| Formula | Theory | Remark | Thermochemical reaction threshold ΔE(0 K) [eV] |
|---|---|---|---|
| the gas-phase dissociative ionization e⁻ + Mn(CO)2 → Mn(CO) + CO⁺ + 2 e⁻ | r²SCAN-D4//ωB97X-D3(BJ) | not checked against measurements; a ligand is only loosely held, with no true bond | 15.93 |